Simulation summary

clean NiAl(110), surface Ni atom (bonded to 6 Al and 4 Ni, and to Cl of the adsorbate; 0.2 Å below the adsorbate-free surface's top heavy atom; one of 2 alike) beside reacted SiHCl3 (split into Cl2HSi (on Ni) and Cl (on Al and Ni)), coverage = 1.08/nm2 by PBEsol ΔSCF on r2SCAN+rVV10 geometries (remark: its lab check passed, but had no case like this; other products may be lower) → EB(Ni 2p3/2) (EF = 0, calibrated to one experimental line) 852.45 eV, Ni 2p3/2 BE shift from the substrate signal -0.42 eV